Calculated properties

AlGe (space group Cmc21) was studied in r2SCAN meta-GGA, where its first-neighbor distance r(Al–Ge) equals 2.48 Å.
PtNi3Ge2 (space group P4mm) was studied in r2SCAN meta-GGA, where its first-neighbor distance r(Ni–Ge) equals 2.33 Å and its first-neighbor distance r(Pt–Ge) equals 2.39 Å.
Al4CaS7 (space group Pmn2_1) was studied in r2SCAN meta-GGA, where its first-neighbor distance r(Al–S) equals 2.20 Å and its first-neighbor distance r(Ca–S) equals 2.81 Å.
U4CeCN4 (space group R-3m) was studied in r2SCAN meta-GGA, where its first-neighbor distance r(U–N) equals 2.42 Å, its first-neighbor distance r(U–C) equals 2.49 Å and its first-neighbor distance r(Ce–N) equals 2.55 Å.
C5H6N3Br (space group P-1) was studied in r²SCAN+rVV10, where its first-neighbor distance r(H–N) equals 1.02 Å, its first-neighbor distance r(C–H) equals 1.09 Å, its first-neighbor distance r(C–N) equals 1.33 Å, its nearest-neighbour C–C distance equals 1.39 Å and its first-neighbor distance r(C–Br) equals 1.89 Å.
FeTeSe (space group Pmn2_1) was studied in r2SCAN meta-GGA, where its first-neighbor distance r(Fe–Se) equals 2.58 Å and its first-neighbor distance r(Fe–Te) equals 2.65 Å.
Within r2SCAN meta-GGA, ScFe2B2C (space group I4/mmm) is found to have a first-neighbor distance r(B–C) of 1.47 Å, a first-neighbor distance r(Fe–B) of 2.13 Å and a first-neighbor distance r(Sc–C) of 2.36 Å.
Within r²SCAN+rVV10, C3H7KN8O4 (space group P-1) is found to have a first-neighbor distance r(K–O) of 2.68 Å.